First-principles data

With SCAN+rVV10, we obtain for CrV2MoN4 [P-3m1] a mean density of states in a window of roughly ±0.2 eV centred on EF of 0.343 states/eV per atom.